Calculated properties

Crystal & Symmetry & System & experiment & Theory & Remark & Formation energy [eV] \\
\hline
CuAu-type NaBi & - & neutral bismuth self-interstitial, 32-atom cell, Bi-rich & - & DFT (LDA) & doubtful: it includes the strain energy of another functional's geometry & 1.2 \\
pyrochlore Y$_{2}$Mn$_{2}$O$_{7}$ & - & neutral manganese-site vacancy, 44-atom cell, from the pure elements & - & r2SCAN+rVV10 & - & 12.5 \\
Mg2SeTe & Pmn21 & neutral Se-on-Te antisite, 32-atom cell, from the pure elements & - & DFT-r2SCAN & - & -0.8 \\
Sr$_{2}$Sc$_{2}$CAs$_{2}$ & P$\bar{6}$m2, hexagonal & neutral strontium-site vacancy, 28-atom cell, from the pure elements & - & DFT-r2SCAN & doubtful: it includes the strain energy of another functional's geometry & 2.4 \\
ordered CsCl$_{0.6}$Br$_{0.4}$ & Cmmm, orthorhombic & neutral bromine-site vacancy, 30-atom cell, from the pure elements & - & MACE-MPA-0 (machine-learned potential) & - & 3.2 \\
Ti$_{3}$HfCN$_{3}$ & R3m, rhombohedral & neutral nitrogen-site vacancy (site 3 of 3), 32-atom cell, from the pure elements & - & DFT-PBE & - & 2.5 \\
InGaO$_{3}$ & R32, rhombohedral & neutral hydrogen interstitial defect, 40-atom cell, from the pure elements & - & DFT-PBEsol & - & 1.0 \\
GeSi3 & Cm & neutral Si vacancy (site 1 of 9), 36-atom cell, Ge-rich & - & DFT-PBE & - & 3.6 \\
Ta$_{2}$Nb$_{4}$AsP$_{5}$ & Cm, monoclinic & neutral niobium antisite on the tantalum site (site 2 of 2), 36-atom cell, from the pure elements & - & DFT-PBE & - & -0.2 \\
cubic Hf$_{3}$N$_{4}$ & I$\bar{4}$3d, cubic & neutral nitrogen self-interstitial, 28-atom cell, N-rich & - & DFT-PBEsol & - & 4.2 \\
Ba$_{2}$SrTi$_{3}$O$_{9}$ & P4mm, tetragonal & neutral oxygen-site vacancy (site 6 of 6), 30-atom cell, from the pure elements & - & DFT (LDA) & - & 5.5 \\
ordered GeS$_{0.25}$Se$_{0.25}$Te$_{0.5}$ & Pm, monoclinic & neutral germanium-site vacancy (next to 1 Se and 2 Te), 32-atom cell, from the pure elements & - & rVV10 & - & 1.1 \\
ordered Mg$_{0.25}$Cd$_{0.25}$Zn$_{0.5}$O & P3m1, trigonal & neutral oxygen-site vacancy (next to 3 Mg and 1 Zn), 32-atom cell, from the pure elements & - & MACE-MPA-0 (machine-learned potential) & - & 5.7 \\
SnCSi$_{6}$ & R3m, rhombohedral & neutral carbon-site vacancy, 32-atom cell, from the pure elements & - & DFT-PBE & - & -0.9 \\
ScInGa$_{2}$O$_{6}$ & R3, rhombohedral & neutral indium antisite on the scandium site, 40-atom cell, from the pure elements & - & SevenNet-l3i5 (machine-learned potential) & - & 4.9 \\
SiGe & P3m1 & neutral Ge interstitial, under +1.5% of biaxial strain in the (0001) plane ({111} on the underlying cubic axes), 24-atom cell, Ge-rich & - & DFT-PBEsol & doubtful & 2.9 \\
Ti$_{3}$MoAl$_{8}$ & Imm2, orthorhombic & neutral titanium-site vacancy (site 1 of 3), 24-atom cell, from the pure elements & - & DFT-r2SCAN & doubtful: it includes the strain energy of another functional's geometry & 2.1 \\
Li$_{6}$VCl$_{8}$ Suzuki phase & - & neutral lithium-site vacancy, 30-atom cell, from the pure elements & - & DFT-r2SCAN & - & 2.7 \\
TiN & - & neutral titanium-site vacancy, 32-atom cell, N-rich & - & DFT-PBE & - & -0.1 \\
ordered Ge$_{0.375}$Si$_{0.625}$ & Pmm2, orthorhombic & neutral silicon-site vacancy (site 5 of 5), 32-atom cell, Ge-rich & - & DFT-PBE & doubtful: it includes the strain energy of another functional's geometry & 3.1 \\
NbW$_{3}$Se$_{8}$ & P$\bar{6}$m2, hexagonal & neutral tungsten-site vacancy (site 2 of 2), 36-atom cell, from the pure elements & - & rVV10 & - & 4.2 \\
In5AlP6 & P1 & neutral Al-on-In antisite (site 3 of 5), 24-atom cell, from the pure elements & - & PET-OMAD-S (machine-learned potential) & - & -0.7 \\
Au & - & neutral monovacancy, 27-atom cell, from the pure elements & Au (Fm-3m): vacancy formation energy 0.95 eV (monovacancy) & DFT-PBE & doubtful: it includes the strain energy of another functional's geometry & 0.4 \\
In2CTe & R3m & neutral In-on-Te antisite, under -1% of biaxial strain in the (0001) plane (on the ordered crystal's own axes), 28-atom cell, from the pure elements & - & PBE+D3(BJ) & doubtful: it includes the strain energy of another functional's geometry & 1.3 \\
CuAlTe$_{2}$ & R$\bar{3}$m, rhombohedral & neutral aluminum antisite on the tellurium site, 28-atom cell, from the pure elements & - & PET-OMat-S (machine-learned potential) & - & 1.5 \\
ordered CdAs$_{0.5}$P$_{1.5}$ & C2, monoclinic & neutral hydrogen interstitial defect, 24-atom cell, from the pure elements & - & PET-MAD-S 1.6 (machine-learned potential) & - & 0.8 \\
ordered Hf$_{0.5}$Zr$_{0.5}$TaSi$_{2}$ & Pmm2, orthorhombic & neutral tantalum antisite on the zirconium site, 32-atom cell, from the pure elements & - & DFT-r2SCAN & - & 0.3 \\
covellite CuS & P6$_{3}$/mmc, hexagonal & neutral sulfur-site vacancy (4-fold site), 36-atom cell, Cu-rich & - & PET-MAD-S 1.6 (machine-learned potential) & - & 1.1 \\
chalcopyrite MgSiN$_{2}$ & - & neutral magnesium-site vacancy, 32-atom cell, from the pure elements & - & DFT-PBEsol & - & 5.9 \\
Cu$_{3}$In$_{2}$AlO$_{6}$ & C2/m, monoclinic & neutral oxygen-site vacancy (next to 2 Al, 1 Cu and 1 In), 36-atom cell, from the pure elements & - & r2SCAN+D3(BJ) & - & 4.5 \\
Zr$_{4}$H$_{7}$O & P$\bar{4}$3m, cubic & neutral zirconium self-interstitial, 24-atom cell, from the pure elements & - & DFT-PBE & - & 6.4 \\
MgO & - & neutral magnesium-site vacancy, 54-atom cell, Mg-rich & - & LAK & doubtful: it includes the strain energy of another functional's geometry & 9.0 \\